Crystal	Space group	Case	Functional	Remark	Result
SrSn2As2 (strontium tin arsenide)	R-3m, rhombohedral	+1.6% isotropic strain within the (0001) plane	revPBE+D3(BJ)	-	elastic strain energy 4.450 meV per atom; average in-plane normal stress (+ tensile, − compressive) 1.629 GPa
BiI3 (bismuth iodide)	P-3, trigonal	+3.6% (0001) biaxial strain, out-of-plane dimension fixed	PBE+D3(BJ)	-	elastic strain energy 8.408 meV per atom; average in-plane normal stress (+ tensile, − compressive) 0.756 GPa
In5Al2N7 (indium aluminum nitride)	C2, monoclinic	-1.6% isotropic strain within the (001) plane	PET-OMat-S (machine-learned potential)	-	elastic strain energy 5.145 meV per atom; average in-plane normal stress (+ tensile, − compressive) -3.678 GPa
Ba2Zr6BCl17	I4/m, tetragonal	+1.2% isotropic strain within the (110) plane	DFT-PBEsol	-	elastic strain energy 0.659 meV per atom; average in-plane normal stress (+ tensile, − compressive) 0.603 GPa
Mg2ZnO3 (magnesium zinc oxide)	P-3m1, trigonal	-0.75% isotropic strain within the (0001) plane	PET-OMat-S (machine-learned potential)	-	elastic strain energy 1.244 meV per atom; average in-plane normal stress (+ tensile, − compressive) -2.713 GPa
willemite-II Si3N4	I-43d, cubic	+1% isotropic strain within the (001) plane	vdW-DF-C09	-	elastic strain energy 1.949 meV per atom; average in-plane normal stress (+ tensile, − compressive) 3.434 GPa
LiMg6MnO8 (lithium magnesium manganese oxide)	P4/mmm, tetragonal	+2% (100) biaxial strain, out-of-plane dimension fixed	PET-OMat-S (machine-learned potential)	-	elastic strain energy 7.685 meV per atom; average in-plane normal stress (+ tensile, − compressive) 6.019 GPa
CdZnS2 (cadmium zinc sulfide)	P3m1, trigonal	under uniaxial strain of +2% in the [0001] direction	PET-OMAD-S (machine-learned potential)	-	elastic strain energy 2.624 meV per atom; σ (uniaxial, tension positive) 1.984 GPa
GaAl4P5 (gallium aluminum phosphide)	R3m, rhombohedral	+1% isotropic strain within the (0001) plane	GFN1-xTB (tight binding)	-	elastic strain energy 1.948 meV per atom; average in-plane normal stress (+ tensile, − compressive) 1.440 GPa
aluminate sodalite Cd4Al6O12S	-	under uniaxial strain of -3% in the [111] direction, other dimensions fixed	PET-OMat-S+D3(BJ) (machine-learned potential)	-	elastic strain energy 6.508 meV per atom; σ (uniaxial, tension positive) -4.561 GPa
InAlPSb	Pmm2, orthorhombic	under uniaxial strain of -2% in the [001] direction	DFT (LDA)	-	elastic strain energy 1.875 meV per atom; σ (uniaxial, tension positive) -1.111 GPa
CsCl-type CoAl	-	+1% (110) biaxial strain, out-of-plane dimension fixed	EAM (force field)	-	elastic strain energy 2.587 meV per atom; average in-plane normal stress (+ tensile, − compressive) 3.710 GPa
VGeSi	Fdd2, orthorhombic	under uniaxial strain of +0.75% in the [100] direction	PET-OMat-S (machine-learned potential)	-	elastic strain energy 0.582 meV per atom; σ (uniaxial, tension positive) 1.781 GPa
HgZnTe2 (mercury zinc telluride)	R3m, rhombohedral	+1.5% [1-100]/[0001] shear strain	MACE-MPA-0 (machine-learned potential)	-	elastic strain energy 0.341 meV per atom; stress in shear 0.219 GPa
Al3InP4 (aluminum indium phosphide)	P-43m, cubic	+1% isotropic strain within the (001) plane	SevenNet-l3i5 (machine-learned potential)	-	elastic strain energy 1.451 meV per atom; average in-plane normal stress (+ tensile, − compressive) 1.040 GPa
KNaNb2O6 (potassium sodium niobium oxide)	R3m, rhombohedral	+3.6% [0001]/[1-100] shear strain	MACE-MPA-0 (machine-learned potential)	-	elastic strain energy 0.481 meV per atom; stress in shear 0.523 GPa
Na2AgI3	P-3m1	+1.6% biaxial strain in the (0001) plane, other dimensions held	SevenNet-0 (machine-learned potential)	-	elastic strain energy 2.035 meV per atom; average in-plane normal stress (+ tensile, − compressive) 0.625 GPa
Cd3In2SiO8	Cm, monoclinic	-2% isotropic strain within the (100) plane	DFT-PBE	-	elastic strain energy 5.626 meV per atom; average in-plane normal stress (+ tensile, − compressive) -3.216 GPa
Sr2TiSnO6 (strontium titanium tin oxide)	P4/m, tetragonal	-2.25% (110) biaxial strain, out-of-plane dimension fixed	PET-OMat-S (machine-learned potential)	-	elastic strain energy 16.79 meV per atom; average in-plane normal stress (+ tensile, − compressive) -9.733 GPa
GeSiO4	I-4	+2.25% biaxial strain in the (001) plane	DFT-PBE	-	elastic strain energy 1.569 meV per atom; average in-plane normal stress (+ tensile, − compressive) 0.938 GPa
Ca4Al6O13 (calcium aluminum oxide)	I-43m, cubic	-3% (001) biaxial strain, out-of-plane dimension fixed	DFT-PBE	doubtful	elastic strain energy 19.37 meV per atom
VRuO4	Cmmm	+2% biaxial strain in the (001) plane	CHGNet 0.3.0 (machine-learned potential)	doubtful: it relaxed to a cell whose proportions differ from the given one's by over 8%	elastic strain energy 3.506 meV per atom; average in-plane normal stress (+ tensile, − compressive) 2.064 GPa
wurtzite CdS	-	-1% isotropic strain within the (10-10) plane	DFT (LDA)	-	elastic strain energy 1.431 meV per atom; average in-plane normal stress (+ tensile, − compressive) -0.860 GPa
InAl4P5 (indium aluminum phosphide)	R3m, rhombohedral	under uniaxial strain of +1% in the [0001] direction	GFN1-xTB (tight binding)	-	elastic strain energy 0.793 meV per atom; σ (uniaxial, tension positive) 1.127 GPa
Ru3NiSi4 (ruthenium nickel silicide)	Pm, monoclinic	-3.6% isotropic strain within the (100) plane	PET-OMat-S (machine-learned potential)	-	elastic strain energy 36.09 meV per atom; average in-plane normal stress (+ tensile, − compressive) -12.49 GPa
AlIn3P4	P-43m	+2% uniaxial strain along [110]	PET-OMat-S (machine-learned potential)	-	elastic strain energy 2.704 meV per atom; σ (uniaxial, tension positive) 1.756 GPa
ZnSiS3	R3c, rhombohedral	under uniaxial strain of +1% in the [0001] direction	PET-OMat-S (machine-learned potential)	-	elastic strain energy 0.614 meV per atom; σ (uniaxial, tension positive) 1.100 GPa
HfCoSi (hafnium cobalt silicide)	F-43m, cubic	-2.25% isotropic strain within the (110) plane	PET-OMat-S (machine-learned potential)	-	elastic strain energy 11.76 meV per atom; average in-plane normal stress (+ tensile, − compressive) -5.327 GPa
Pb2SeTe	Pm, monoclinic	+1.5% isotropic strain within the (010) plane	DFT-PBE	doubtful	elastic strain energy 2.496 meV per atom
Hg5Se4Te	I-4m2, tetragonal	under uniaxial strain of +2% in the [001] direction	r²SCAN+D4	-	elastic strain energy 0.753 meV per atom; σ (uniaxial, tension positive) 0.410 GPa
W2MoO9	Cmmm	-1% uniaxial strain along [100]	DFT-PBE	-	elastic strain energy 1.826 meV per atom; σ (uniaxial, tension positive) -3.541 GPa
Zr2PtNiSi4 (zirconium platinum nickel silicide)	Pm, monoclinic	-2% isotropic strain within the (001) plane	PET-OMat-S (machine-learned potential)	-	elastic strain energy 8.455 meV per atom; average in-plane normal stress (+ tensile, − compressive) -4.372 GPa